{"formula": "trigonal AgZnFeF6", "sg": "P-31c", "xc": "r2SCAN+U", "elastic modulus c11 [GPa]": 111, "elastic modulus c12 [GPa]": 69.7, "elastic modulus c13 [GPa]": 39.8, "elastic modulus c33 [GPa]": 46.2, "elastic modulus c44 [GPa]": 14.5, "elastic modulus c15 [GPa]": 6.0}
{"formula": "tetragonal VFePd6", "sg": "P4/mmm", "xc": "r²SCAN", "number of 3d electrons per vanadium atom in filled states": 3.6, "occupied V 3d band centre relative to EF [eV]": -1.92, "number of 3d electrons per iron atom in filled states": 6.3, "occupied Fe 3d band centre relative to EF [eV]": -4.14, "number of 4d electrons per palladium atom in filled states": 9.3, "occupied Pd 4d band centre relative to EF [eV]": -3.00}
{"formula": "hexagonal Sr2Pt3Zn6", "sg": "P-62m", "xc": "r²SCAN", "electric field gradient Vzz at Sr [×10²¹ V/m²]": -1.68, "strontium electric field gradient (EFG) asymmetry parameter": 0.00, "magnitude of CQ(Sr) [MHz]": 12.4, "max. NQR freq. (Sr) [MHz]": 2.06}
{"formula": "monoclinic C10H8HgI2N2S2", "sg": "C2/c", "xc": "r2SCAN+rVV10", "E above hull [meV atom⁻¹]": 251, "energy of cohesion [eV per atom]": 4.61, "mass density [g/cm^3]": 2.92, "E_form (SOC) [eV per atom]": -0.007}
{"formula": "hexagonal Ba4Au9In13", "sg": "P-6m2", "xc": "r²SCAN", "formation energy per atom [eV per atom]": -0.6}
{"formula": "orthorhombic Nb4Cr5MnFe2", "sg": "Amm2", "xc": "r²SCAN", "mean Bader atomic volume of niobium [Å^3]": 15.3, "mean Bader atomic volume of chromium [Å^3]": 13.0, "mean Bader atomic volume of manganese [Å^3]": 13.8, "mean Bader atomic volume of iron [Å^3]": 13.7}
{"formula": "Ba2Cu2ZrSe5", "sg": "C2/m", "xc": "r2SCAN+rVV10", "DOS effective mass md* of the conduction band [mₑ]": 0.66, "Nc at 300 K [cm⁻³]": 1.4e+19, "ΔE to next CB [eV]": 1.22, "effective mass of holes [mₑ]": 0.66, "hole DOS mass mdh [mₑ]": 0.70, "effective density of states in the valence band at 300 K [cm⁻³]": 1.5e+19}
{"formula": "trigonal CaNiIO6", "sg": "P312", "xc": "r²SCAN", "ab-plane effective electron mass [mₑ]": 3.0, "electron m* (∥ c) [mₑ]": 14}
{"formula": "tetragonal Ca4LaPd5", "sg": "P4/mmm", "xc": "r²SCAN", "number of 5d electrons per lanthanum atom in filled states": 2.2, "occupied La 5d band centre relative to EF [eV]": -2.47, "number of 4f electrons per lanthanum atom in filled states": 0.2, "occupied La 4f band centre relative to EF [eV]": -2.38, "number of 4d electrons per palladium atom in filled states": 9.6, "occupied Pd 4d band centre relative to EF [eV]": -2.83}
{"formula": "tetragonal TiTa2Ru5B2", "sg": "P4/mbm", "xc": "r²SCAN", "CIE 1976 lightness": 80, "colour parameter a*": -1, "b* (CIELAB color)": -1, "CIE 1976 a,b chroma": 2}
{"formula": "Cs3PmV2O8", "sg": "P-3m1", "xc": "r²SCAN", "VB1–VB2 splitting [eV]": 0.00}
{"formula": "orthorhombic Zr2Pt3", "sg": "Cmcm", "xc": "r²SCAN", "number of 4d electrons per zirconium atom in filled states": 2.9, "occupied Zr 4d band centre relative to EF [eV]": -3.09, "number of 5d electrons per platinum atom in filled states": 8.9, "occupied Pt 5d band centre relative to EF [eV]": -3.64}